DFT results

When the Si2N2O(010) (sinoite structure)–Ni(111) interface is calculated with r2SCAN+rVV10, the metal–substrate distance is 1.52 Å.

We ran r2SCAN+rVV10 on the Pd-terminated PdCoO2(0001) (delafossite structure)–TiAl(101) interface and found that its metal–substrate distance is 1.98 Å.

We ran r2SCAN+rVV10 on the ZrO2(001) (baddeleyite structure)–Ag(001) interface and found that its metal–substrate distance is 2.00 Å.

When the SnO2(101) (rutile structure)–Ni(111) interface is calculated with r2SCAN+rVV10, the metal–substrate distance is 1.48 Å.

We ran r2SCAN+rVV10 on the WO3(001) (monoclinic tungsten trioxide structure)–Ni(111) interface and found that its metal–substrate distance is 1.37 Å.

When the Ga2O3(010) (β-gallia structure)–Cr(110) interface is calculated with r2SCAN+rVV10 (remark: the interface didn't stay intact), the metal–substrate distance is 1.22 Å.

When Sn(100) on HfO2(100) (polar orthorhombic hafnia structure) is calculated with r2SCAN+rVV10, the metal–substrate distance is 2.55 Å.

We ran r2SCAN+rVV10 on the TiSi2(010) (C54 structure)–RuAl(110) interface and found that its metal–substrate distance is 2.05 Å.